First-principles data

Calculations on CoPt5Cu4 [P4/mmm, tetragonal] with HSE06 yield an E_form of -0.3 eV/atom.
With PBEsol+D3(BJ), we obtain for Ga3B2SbN3As3 [P31m] an electronic DOS in a window of about ±0.4 eV centered on the Fermi energy of 0.217 states/eV per atom.
Calculations on KCuSe [P4/nmm, tetragonal] with HSE06 (remark: doubtful: it includes the strain energy of another functional's geometry) yield an E_form of -0.8 eV/atom.
With PBEsol, we obtain for Fe2P2O7 [C2/m, monoclinic] (+1% strain along [010], no Poisson relaxation) (remark: doubtful: this method may have relaxed the cell to another structure than the given one) a computed band gap of 0.3 eV.
With HLE16, we obtain for Tl2FeSe2 [Ibam] (remark: not the ground state) a total magnetic moment per atom of 0.8 Bohr magnetons per atom.
With r2SCAN, we obtain for FeCo2Ge [P4/mmm, tetragonal] (under biaxial strain of +1.6% in the (001) plane) a computed band gap of 0.0 eV.
With PET-OMAD-S (machine-learned potential), we obtain for CoCuAl2 [I4/mmm] (+2% uniaxial strain along [110]) an energy difference ΔE with respect to the unstrained lattice of 1.050 meV per atom and a uniaxial stress (tension positive) of 1.348 GPa.
With r2SCAN, we obtain for Mg4RuCu3 [P4/mmm, tetragonal] (same cell size and shape as Mg4RuAg3) a ⟨dNN⟩ of 2.792 Å and an avg. 1NN shell distance (Cu site) of 2.975 Å.
Calculations on Ta2FeSi2 [P4/mbm, tetragonal] with r2SCAN yield a second-order elastic constant C44 of 136.9 GPa, a ν (Hill average) of 0.264, a vL (polycrystal) of 6.003 km/s, a transverse elastic wave velocity in the polycrystal of 3.401 km/s and a Debye temperature derived from elastic moduli of 466.2 K.
With PBEsol, we obtain for AsNO [I2_12_12_1, orthorhombic] a transverse elastic wave velocity in the polycrystal of 2.603 km/s and a Debye temperature derived from elastic moduli of 348.4 K.
With rVV10, we obtain for CTe2 [P4_12_12, tetragonal] (at 2 GPa) an enthalpy relative to the P42/mnm phase of -269.4 meV per atom.
With PBEsol, we obtain for YAl2GaN4 [Cmmm] a computed direct gap Eg,dir of 2.234 eV.
Calculations on Bi2S2Se [R3m, rhombohedral] with r2SCAN+D3(BJ) yield an E_form of -0.5 eV/atom.
Calculations on VPd3 [P6_3/mmc, hexagonal] with LDA yield a total magnetic moment per atom of 0.0 Bohr magnetons per atom.
With GFN1-xTB (tight binding), we obtain for ordered Sn0.5Si0.375Ge0.125 [P3m1, trigonal] (+1.5% biaxial (0001) strain at constant perpendicular cell length) an energy difference ΔE with respect to the unstrained lattice of 5.798 meV per atom and an average of the two in-plane principal stresses (tension taken as positive) of 2.179 GPa.
With HSE06, we obtain for CaCd [Pnma] a Debye temperature derived from elastic moduli of 199.4 K.
Calculations on Co2Pt2NiAl5 [Amm2] (+1.2% uniaxial strain along [010]) with MACE-MPA-0 (machine-learned potential) yield an energy difference ΔE with respect to the unstrained lattice of 0.802 meV per atom and a uniaxial stress (tension positive) of 1.699 GPa.
With HSE06+D3, we obtain for SOCl2 [P2_1/c, monoclinic] an electron band mass of 2.99 m_0.
Calculations on C2H8ClN5O [P-1, triclinic] with r2SCAN+D3(BJ) yield a first-shell N bond distance (max.) of 1.391 Å.
With r2SCAN+D4, we obtain for Ag2S3 [R-3m] an electronic DOS in a window of about ±0.2 eV centered on the Fermi energy of 0.448 states/eV per atom.
Calculations on Pb2Mg2SSe3 [P3m1, trigonal] with r2SCAN yield an electron band mass of 0.47 m_0.
With r2SCAN, we obtain for B2 PtAl [Pm-3m, cubic] a compression modulus of 206 GPa.
Calculations on a sheet of TiS2 (+3% biaxial strain in its plane) with PBEsol yield an electron affinity χ of 5.7 eV.
With rVV10, we obtain for C40H60N2O6 [P-1] (at 4 GPa) a lowest zone-center optical phonon frequency (negative if imaginary) of 59.52 cm⁻¹.
With evGW0@r2SCAN, we obtain for Bi2Si2O7 [C2/m] a computed band gap of 4.0 eV.
With PBEsol, we obtain for SrCu2O2 [I4_1/amd, tetragonal] (under biaxial strain of -1.5% in the (100) plane) a hole eff. mass (directional harmonic avg.) of 0.626 m_0 and an energy difference ΔE with respect to the unstrained lattice of 4.442 meV per atom.
Calculations on CoSn [Pm-3m] with r2SCAN-L yield a total magnetic moment per atom of 0.5 Bohr magnetons per atom.
Calculations on In2FeCo9N3 [P-3m1, trigonal] with revTPSS yield a computed band gap of 0.0 eV.
With PBEsol, we obtain for Heusler TiCo2Al [Fm-3m] (+3% uniaxial strain along [001]) (remark: doubtful) a uniaxial stress (tension positive) of 4.779 GPa.
Calculations on Mg3Cd3Se4Te2 [P3m1] with r2SCANh yield an average volume per atom of 30 Å³ per atom.
With HSE06, we obtain for LiGaSnSe4 [Ama2, orthorhombic] a relative energy vs. I-4 ordering of 70.25 meV per atom.
With GW (G₀W₀@PBE), we obtain for ordered Hg0.2Cd0.8Se [I-4, tetragonal] a computed band gap of 0.9 eV.